DFT results

Task: estimate the DFT-LDA result for the (100) surface plane of matlockite (PbFCl) (8.0 Å film).
Answer: VBM depth below vacuum 6.8 eV

Measurements on Al2O3 (phase not stated) find an electron affinity of 1 eV.
Q: What does rev-vdW-DF2 give for θ-Al$_{2}$O$_{3}$ (100) (11.6 Å film)?
A: The electron affinity (EA) is 2.8 eV.

Q: What does GGA-PBEsol give for WTiO$_{4}$ (100) in Imm2 (6.0 Å film)?
A: The surface energy γ is 0.6 J m-2.

Q: What does WC give for MnP-type ZrTe (010) (7.6 Å film) (remark: doubtful: it includes the strain energy of another functional's geometry)?
A: The surface energy γ is 1.1 J m-2.

Q: What does PET-OMat-S (machine-learned potential) give for LuCrO$_{3}$ (100) in Pnma (5.5 Å film) (remark: not the ground state)?
A: The surface energy γ is 1.6 J m-2.

Q: What does GGA-PBEsol give for zircon-type LuVO$_{4}$ (110) (9.9 Å film)?
A: The surface energy γ is 0.9 J m-2.

Task: estimate the GGA-PBEsol result for the (010) surface of InGa2Al3N6 in Cm (9.6 Å film).
Answer: electron affinity (EA) 4.0 eV

Q: What does GGA-PBEsol give for Rb$_{2}$CaH$_{4}$ (001) in I4/mmm (21.9 Å film)?
A: The electron affinity (EA) is 1.0 eV.

Q: What does PBE+D3(BJ) give for Nb$_{2}$S$_{3}$Te in P3m1 (remark: doubtful)?
A: The D(E) averaged from about 0.4 eV below to about 0.4 eV above E$_{F}$ is 0.759 states/eV per atom.

Task: estimate the GGA-PBEsol result for the neutral O vacancy (next to 3 Ga and 1 Sc) in Sc$_{2}$InGaO$_{6}$ in P$\bar{3}$m1 (30-atom cell, from the pure elements).
Answer: defect formation enthalpy ΔH$_{f}$ 3.8 eV

Task: estimate the GGA-PBEsol result for Ga$_{4}$P$_{2}$AsSb (010) in Cm (8.0 Å film).
Answer: computed electronic band gap 0.9 eV

Task: estimate the r2SCAN+SOC result for ThSbSe in P4/nmm.
Answer: D(E) averaged from about 0.4 eV below to about 0.4 eV above E$_{F}$ 0.479 states/eV per atom